Within r2SCAN-L, Al4 Ir2 La1 Pd1 (#166) (remark: doubtful: it includes the strain energy of another functional's geometry) is found to have an E_f of -0.8 eV atom⁻¹.
S1 Se4 Sn6 (#5) was studied in DFT-PBEsol, where its E_f equals -0.3 eV atom⁻¹.
Within WC, P1 Sb2 Y3 (#139) (remark: doubtful: it includes the strain energy of another functional's geometry) is found to have an E_f of -1.3 eV atom⁻¹.
Within DFT-r2SCAN, Bi3 Sb1 Ti4 (#146) is found to have an E_f of -0.3 eV atom⁻¹.
A sheet of ScTaO4 (P2/m) (1 layer) was studied in rVV10, where its E_f equals -3.1 eV atom⁻¹.
Within PET-OMat-S (machine-learned potential), SrScCuSeTe2 (Cmcm) is found to have an E_f of -1.2 eV atom⁻¹.
Within DFT-r2SCAN, Co1 La3 (#62) is found to have an E_f of 0.0 eV atom⁻¹.
Sr2Zn6In (P-3m1) was studied in SevenNet-l3i5 (machine-learned potential), where its E_f equals -0.2 eV atom⁻¹.
Rh3In2S2 (R-3m) was studied in DFT-r2SCAN, where its E_f equals -0.6 eV atom⁻¹.
Within DFT-PBEsol, Br5 Cl1 Li1 Na1 Pb2 (#1) is found to have an E_f of -1.3 eV atom⁻¹.
Within DFT-PBEsol, Bi1 Ga1 O3 (#14) is found to have an E_f of -1.6 eV atom⁻¹.
Within rVV10, V2Ir3Zn (P4/mmm) (remark: doubtful: it includes the strain energy of another functional's geometry) is found to have an E_f of -0.4 eV atom⁻¹.